formula & space group & system & experiment & theory & result \\
\hline
perovskite Ti3AlC & - & -1.2% biaxial strain in the (001) plane & - & WC & near-Fermi-level density of states (DOS, window half-width ≈ 0.2 eV) 0.594 states/eV per atom; E_strain 4.931 meV atom⁻¹; half-trace of the in-plane stress tensor (compression negative) -4.779 GPa \\
Pd & Fm-3m & - & plasma energy 5.5 eV & r²SCAN & near-Fermi-level density of states (DOS, window half-width ≈ 0.2 eV) 2.146 states/eV per atom; average Fermi velocity 2.937 10⁵ m/s; isotropically averaged Drude plasma energy 7.278 eV; directionally averaged resistivity–mean free path product 4.473 10⁻¹⁶ Ω m² \\